DFT results

Compound; System; Theory; Remark; +5/+1 CTL referenced to the VBM of amorphous InGaZnO4 [eV]
an O vacancy with added SH near the interface of amorphous SiO2 on amorphous InGaZnO4; 1.3 Å into the amorphous InGaZnO4 from interface 1; HISS; "one site in one model; the passivant doesn't stay bonded at the defect; includes a wider rearrangement of the stack; an unsure charge correction; the same calculation in HSE06 missed its lab check"; 2.30